- a-(HfO2)0.503(Ta2O5)0.227(GeO2)0.27: r²SCAN+rVV10 (remark: a learned potential made the glass; this method failed its lab check; its conductivities tend to be low) AF thermal conductivity at 300 K 0.692 W m-1 K-1, thermal diffusivity at 300 K 0.301 mm²/s
- a-C57B35Si8 (2.946 g/cm3): r²SCAN+rVV10 (remark: a learned potential made the glass; the glass is under strong stress; this method failed its lab check; its conductivities tend to be low) AF thermal conductivity at 300 K 1.75 W m-1 K-1, thermal diffusivity at 300 K 0.724 mm²/s
- amorphous Ta54Ti36Si10 oxide: r²SCAN+rVV10 (remark: a learned potential made the glass; this method failed its lab check; its conductivities tend to be low) AF thermal conductivity at 300 K 0.776 W m-1 K-1, thermal diffusivity at 300 K 0.337 mm²/s
- a-(In2O3)0.342(SiO2)0.362(GeO2)0.295: r²SCAN+rVV10 (remark: a learned potential made the glass; this method failed its lab check; its conductivities tend to be low) AF thermal conductivity at 300 K 0.632 W m-1 K-1, thermal diffusivity at 300 K 0.281 mm²/s